r²SCAN+rVV10 gives W6TaRbS14 in P-6 a theoretical band-gap energy of 1.9 eV.

DFT-r2SCAN predicts that Cu4BaAsS2 in P4/mmm has a theoretical band-gap energy of 0.0 eV.

DFT-HSE06 predicts that Ba24Bi15O64N in R3m has a theoretical band-gap energy of 2.1 eV.

DD-r²SCANH with spin-orbit coupling predicts that ZnLi2GeSe2S2 in Pmn2_1 has a theoretical band-gap energy of 3.6 eV.